{"formula": "α-cristobalite SiO₂(101) with a single-silanol density of 4.9 nm⁻²", "case": "band of the O-H stretch of weakly hydrogen-bonded OH bonded to Hf and Si (one mode per cell) at the reacting site after the step B-O-H* + HfCl4 → B-O-HfCl3* + HCl (earlier: BCl3 binds at O-H and loses Cl as HCl, then H2O replaces the grafted group's Cl with OH, releasing HCl (twice)), supercell cross-section 1.6 nm²", "xc": "rev-vdW-DF2", "remark": "such values missed their lab check in r2SCAN+rVV10; the product may have lower forms", "harmonic wavenumber [cm-1]": 3458}